Simulation summary

Calculations on a Ga substitutional on Si (next to 4 C) in Si4C3Ge (Pm) (1 of 16 replaced) with PBE (remark: doubtful: it includes the strain energy of another functional's geometry) yield a substitutional energy of -0.69 eV.
With MACE-MPA-0 (machine-learned potential), we obtain for a P substitutional on S in NbSnS2 (P6_3/mmc) (1 of 16 replaced) a substitutional energy of 1.45 eV.
Calculations on Au substituting for Pd in LiPdGa2 (Fm-3m) (1 in 8) with PBEsol yield a substitutional energy of 0.73 eV.
Calculations on Pt substituting for Ru in RuNiGe2 (Pmn21) (1 in 8) with PBEsol yield a substitutional energy of -0.03 eV.
With r²SCAN, we obtain for a Pb substitutional on Li (site 2 of 2) in lithium tetraselenophosphate (I-42m) (1 of 12 replaced) (remark: doubtful: it includes the strain energy of another functional's geometry) a substitutional energy of 3.13 eV.
Calculations on a Zn substitutional on Ga in ScInGa2O6 (P-3m1) (1 of 6 replaced) with PBEsol yield a substitutional energy of 2.86 eV.
With optB88-vdW, we obtain for a Nb substitutional on W (site 2 of 2) in TaW3Si8 (P4/mmm) (1 of 6 replaced) (remark: doubtful: it includes the strain energy of another functional's geometry) a substitutional energy of -0.46 eV.
With PBEsol, we obtain for a Ti substitutional on Ta in tantalum pentoxide (Pbam) (1 of 8 replaced) a substitutional energy of 1.78 eV.
With r²SCAN, we obtain for a Ge substitutional on Ga (site 2 of 5) in InGa5As6 (P3m1) (1 of 20 replaced) (remark: doubtful) a substitutional energy of 1.46 eV.
Calculations on Bi substituting for Te in In4TeSeS2 (P3m1) (1 in 4) with PBE+D3(BJ) yield a substitutional energy of 1.09 eV.
Calculations on a N substitutional on O (12-fold site) in lanthanum oxide (C2/m) (-4.5% biaxial strain in the (11-20) plane, 1/15 doping) with SevenNet-0 (machine-learned potential) yield a substitutional energy of 5.03 eV.
Calculations on a C substitutional on Si (next to 3 Si and 1 Sn) in ordered Sn0.125Si0.875 (P-43m) (1 of 28 replaced) with PET-OMAD-S (machine-learned potential) yield a substitutional energy of 1.20 eV.
With PBEsol, we obtain for a Si substitutional on As (site 2 of 5) in Ga4Al2As5Sb (P3m1) (1 of 15 replaced) (remark: doubtful: it includes the strain energy of another functional's geometry) a substitutional energy of 1.51 eV.
With PBE, we obtain for Bi substituting for Se (site 2 of 2) in SnGe4Se2Te3 (Cm) (1 in 6) (remark: doubtful: it includes the strain energy of another functional's geometry) a substitutional energy of 1.24 eV.
With PBE, we obtain for a Ga substitutional on Si in β-cristobalite silica (I-42d) (+1% biaxial strain in the (001) plane, 1/8 doping) a substitutional energy of 5.78 eV.
With PET-OMat-S (machine-learned potential), we obtain for a Pb substitutional on Al (next to 4 Ag and 8 Al) in AgAl3 (C2/m) (1 of 27 replaced) a substitutional energy of 1.08 eV.
Calculations on a W substitutional on Ta in TaNb3C3 (R3m) (1 of 4 replaced) with PBE yield a substitutional energy of 0.97 eV.
With PBE, we obtain for a Sn substitutional on As (site 2 of 4) in GaAl5As6 (Pmm2) (1 of 12 replaced) (remark: doubtful: it includes the strain energy of another functional's geometry) a substitutional energy of 1.94 eV.
Calculations on Ga substituting for Mg (site 2 of 2) in Mg2GeSiO6 (R3) (1 in 8) with PBE (remark: doubtful: it includes the strain energy of another functional's geometry) yield a substitutional energy of 4.61 eV.
With PBE+D3(BJ), we obtain for a Ti substitutional on Nb in NbWSe3Te (P3m1) (1 of 4 replaced) a substitutional energy of -0.43 eV.
Calculations on a Sb substitutional on Ge (site 2 of 2) in Ge5HfN8 (I-4) (1 of 10 replaced) with PBEsol yield a substitutional energy of 2.21 eV.
Calculations on a Mo substitutional on Re in rhenium nitride tetrachloride (I4) (1 of 4 replaced) with LDA (remark: doubtful: it includes the strain energy of another functional's geometry) yield a substitutional energy of 0.02 eV.
Calculations on an As substitutional on Si in CsCl-type ruthenium monosilicide (1 of 16 replaced) with PBEsol yield a substitutional energy of 1.67 eV.
With PBEsol, we obtain for a Si substitutional on Ga in fluorite-type PtGa2 (Fm-3m) (1 of 16 replaced) a substitutional energy of 0.05 eV.
With r2SCAN+D3(BJ)-ATM, we obtain for a Sb substitutional on Sn (site 3 of 3) in HfSn3S8 (Cm) (1 of 6 replaced) (remark: doubtful: it includes the strain energy of another functional's geometry) a substitutional energy of 1.14 eV.
With MACE-MPA-0+D3(BJ) (machine-learned potential), we obtain for an O substitutional on N (next to 1 Al and 3 Ga) in ordered Ga0.5Al0.5N (Pmn2_1) (1 of 16 replaced) a substitutional energy of -1.84 eV.
With MACE-MPA-0 (machine-learned potential), we obtain for an As substitutional on P in Pd5InP (P4/mmm) (1 of 4 replaced) a substitutional energy of 0.55 eV.
Calculations on V substituting for Ti in TiTaSi4 (F222) (1 in 6) with PET-OMat-S (machine-learned potential) yield a substitutional energy of 0.37 eV.
With PET-OMat-S (machine-learned potential), we obtain for an Ag substitutional on Sn in NaCl-type tin selenide (1 of 16 replaced) a substitutional energy of 0.63 eV.
Calculations on a Cd substitutional on Al in LiRhAl2 (Fm-3m) (1 of 16 replaced) with BLYP (remark: doubtful: it includes the strain energy of another functional's geometry) yield a substitutional energy of 1.30 eV.
With PET-OMat-S (machine-learned potential), we obtain for a Sb substitutional on Se (site 5 of 7) in ordered MoS0.25Se1.75 (Pm) (1 of 14 replaced) (remark: doubtful: it includes the strain energy of another functional's geometry) a substitutional energy of 1.48 eV.
With r2SCAN+rVV10, we obtain for an Au substitutional on Ni in MnNiTi2O6 (R3) (1 of 4 replaced) (remark: doubtful: it includes the strain energy of another functional's geometry) a substitutional energy of 3.83 eV.